Calculated properties

Compound, Space group, Functional, Result
Mg3 Y4 Zn1, P4/mmm, r²SCAN, n(Y 4d) per atom summed over filled states 2.5; occupied Y 4d band center relative to the Fermi level -1.20 eV; n(Zn 3d) per atom summed over filled states 9.9; occupied Zn 3d band center relative to the Fermi level -7.07 eV
B2 Ga1 Mg2 Ru5, Pmc21, r²SCAN, n(B 2p) per atom summed over filled states 2.4; occupied B 2p band center relative to the Fermi level -4.20 eV